crystal & space group & case & method & result \\
\hline
(110)-oriented NbTi surface & Pm-3m & 13.7 Å thick layer & DFT-r2SCAN & D(E) averaged from about 0.2 eV below to about 0.2 eV above EF 1.692 states/eV per atom \\
Cd8SeTe7 & R3m & Cl substituting for Te (site 5 of 7), 3.57% Cl & DFT-r2SCAN & a 4.602 Å; c 90.08 Å; average distance from the dopant site to its 4 nearest neighbors 2.833 Å; per-atom volume change ΔV/V0 0.023 % \\
lithium orthotantalate & C2/m & point defect v(O)⁰ (next to 5 Li and 1 Ta), supercell of 48 atoms & DFT-r2SCAN & maximum local spin moment 0.203 μB \\
Cd3HgSe2Te2 & Amm2 & In substituting for Cd (site 1 of 2), 8.33% In & DFT-r2SCAN & a 4.545 Å; cell parameter along the b axis 8.981 Å; c 12.71 Å; average distance from the dopant site to its 4 nearest neighbors 2.752 Å; per-atom volume change ΔV/V0 1.083 % \\